First-principles data

Within r2SCAN+rVV10, the reaction C=C + NH3 → C(NH2)-CH of one molecule with one C=C bond in a-C:H with a hydrogen content of 36 at.% (simulation cell C96H54) (at one 1.35 Å bond picked for a low transition state and for a low product, with the attacked C bonded to 1 H and 2 C, and the double bond's other C to 1 H and 2 C at angles of 118° and 126° to the bond, in the product) (remark: the glass is a bond-switching model) is found to have a net charge on the attacked C by Bader partitioning of 0.41 e, a q_Bader of the double bond's other C of 0.01 e, a q_Bader(N of the molecule) of -1.15 e and a Bader effective charge of the H atom that undergoes transfer of -0.02 e.